Within DFT (PBEsol), a neutral Hf-on-Ni antisite in HfNiGe2 (P4/nmm) (32-atom cell, from the pure elements) is found to have a formation enthalpy of 1.19 eV.
A neutral missing Ni atom in YbNi$_4$P$_2$ (P4$_2$/mnm) (28-atom supercell, referenced to the pure elements) was studied in DFT (r2SCAN) (remark: doubtful), where its formation enthalpy equals 1.32 eV.
A neutral missing Co atom (site 2 of 2) in Co$_3$CuAl$_4$ (P4/mmm) (32-atom supercell, referenced to the pure elements) was studied in DFT (PBEsol), where its formation enthalpy equals 1.34 eV.
Within DFT (LDA), a neutral missing Se atom in TaSnS$_3$Se (P3m1) (24-atom supercell, referenced to the pure elements) (remark: doubtful: it includes the strain energy of another functional's geometry) is found to have a formation enthalpy of 2.40 eV.